NdCu₄P₂ in Pnnm by r²SCAN -> average Bader charge of Nd 1.61 e, average Bader charge of Cu 0.12 e, average Bader charge of P -1.04 e
Nb$_{4}$MoMn in P4/mmm, tetragonal by r²SCAN -> average Bader charge of Nb 0.33 e, average Bader charge of Mo -0.61 e, average Bader charge of Mn -0.72 e
CaLaNi4Si2 in P-6m2 by r²SCAN -> average Bader charge of Ca 1.40 e, average Bader charge of La 1.45 e, average Bader charge of Ni -0.63 e, average Bader charge of Si -0.16 e
Ba$_{4}$Pb$_{2}$Zn$_{4}$B$_{14}$O$_{31}$ in P1, triclinic by r²SCAN -> average Bader charge of Ba 1.69 e, average Bader charge of Pb 1.39 e, average Bader charge of Zn 1.34 e, average Bader charge of B 2.42 e, average Bader charge of O -1.57 e
La$_{5}$Rh$_{15}$B$_{4}$ in P4/mmm, tetragonal by r²SCAN -> average Bader charge of La 1.46 e, average Bader charge of Rh -0.46 e, average Bader charge of B -0.11 e
BaFe2P2 in I4/mmm by r²SCAN -> average Bader charge of Ba 1.34 e, average Bader charge of Fe 0.54 e, average Bader charge of P -1.21 e
RhPt$_{2}$Bi$_{4}$ in C2/m, monoclinic by r²SCAN -> average Bader charge of Rh -0.42 e, average Bader charge of Pt -0.83 e, average Bader charge of Bi 0.52 e
Nb2P4O15 in P-1 by r²SCAN -> average Bader charge of Nb 2.89 e, average Bader charge of P 3.92 e, average Bader charge of O -1.43 e
RbBeTiSe$_{3}$ in P2$_{1}$/m, monoclinic by r²SCAN+rVV10 -> average Bader charge of Rb 0.81 e, average Bader charge of Be 1.64 e, average Bader charge of Ti 1.61 e, average Bader charge of Se -1.35 e
rutile SnO$_{2}$ by r²SCAN -> average Bader charge of Sn 2.62 e, average Bader charge of O -1.31 e
Sr$_{4}$MgGa$_{2}$ in R$\bar{3}$m, rhombohedral by r²SCAN -> average Bader charge of Sr 1.19 e, average Bader charge of Mg -0.23 e, average Bader charge of Ga -2.26 e
TiSe$_{5}$ in Cmcm, orthorhombic by r²SCAN+rVV10 -> average Bader charge of Ti 1.65 e, average Bader charge of Se -0.33 e
C14H11O4Rb in C2/c by r²SCAN+rVV10 -> average Bader charge of Rb 0.91 e, average Bader charge of H 0.12 e, average Bader charge of C 0.21 e, average Bader charge of O -1.27 e
YScAu$_{4}$Zn$_{2}$ in R$\bar{3}$m, rhombohedral by r²SCAN -> average Bader charge of Y 1.83 e, average Bader charge of Sc 1.67 e, average Bader charge of Au -1.07 e, average Bader charge of Zn 0.38 e
BaCa$_{2}$Zn$_{2}$Ge$_{2}$ in R$\bar{3}$m, rhombohedral by r²SCAN -> average Bader charge of Ba 1.22 e, average Bader charge of Ca 1.24 e, average Bader charge of Zn -0.42 e, average Bader charge of Ge -1.43 e
NiPdCuSn in I-4m2 by r²SCAN -> average Bader charge of Ni -0.09 e, average Bader charge of Pd -0.55 e, average Bader charge of Cu 0.07 e, average Bader charge of Sn 0.57 e
CaZrGe$_{2}$O$_{7}$ in C2, monoclinic by r²SCAN -> average Bader charge of Ca 1.65 e, average Bader charge of Zr 2.74 e, average Bader charge of Ge 2.51 e, average Bader charge of O -1.34 e
Zr$_{4}$NSe$_{5}$ in C2/m, monoclinic by r²SCAN -> average Bader charge of Zr 1.84 e, average Bader charge of N -2.01 e, average Bader charge of Se -1.07 e
Mn$_{8}$PoO$_{16}$ in P$\bar{1}$, triclinic by r²SCAN+U -> average Bader charge of Mn 1.97 e, average Bader charge of Po 1.55 e, average Bader charge of O -1.08 e
CaPd$_{6}$Sb$_{4}$ in P$\bar{6}$m2, hexagonal by r²SCAN -> average Bader charge of Ca 1.41 e, average Bader charge of Pd -0.37 e, average Bader charge of Sb 0.19 e
CsSrTiF$_{6}$ in Imma, orthorhombic by r²SCAN+U -> average Bader charge of Cs 0.94 e, average Bader charge of Sr 1.73 e, average Bader charge of Ti 2.19 e, average Bader charge of F -0.81 e
MgZrRhPt in F$\bar{4}$3m, cubic by r²SCAN -> average Bader charge of Mg 1.60 e, average Bader charge of Zr 1.77 e, average Bader charge of Rh -1.37 e, average Bader charge of Pt -1.99 e
Ba$_{2}$Au$_{4}$BiSb$_{3}$ in P$\bar{4}$m2, tetragonal by r²SCAN+rVV10 -> average Bader charge of Ba 1.34 e, average Bader charge of Au -0.74 e, average Bader charge of Bi 0.17 e, average Bader charge of Sb 0.03 e
HgSnCl4 in C2/c by r²SCAN+rVV10 -> average Bader charge of Hg 0.90 e, average Bader charge of Sn 1.36 e, average Bader charge of Cl -0.57 e